Computed values

With transition-state theory on rev-vdW-DF2//r²SCAN+rVV10, we obtain for the reaction O-SnMe3* + H2O → O-SnMe2(OH)* + CH4 (co-reactant's ligand exchange; following O-H* + SnMe4 → O-SnMe3* + CH4; the grafted Sn is bonded to one O of the surface) on α-cristobalite SiO2(101) with 4.9 single silanols per nm² (1.63 nm² cell) (remark: r2SCAN+rVV10 missed its lab check on barriers) a log10 of the rate constant of crossing the barrier in s⁻¹ (from the adsorbed state, 300 °C) of 1.0 and a log10 of the rate constant of crossing the barrier in s⁻¹ (from the adsorbed state, 400 °C) of 2.8.